Calculated properties

Sr2LuNbO6 in C2/m, monoclinic by PBEsol -> V/N 13.7 Å³/atom
ordered Ge0.5Si0.5O2 in Fdd2, orthorhombic, +3% strain applied along the [001] axis by r²SCAN -> V/N 15.1 Å³/atom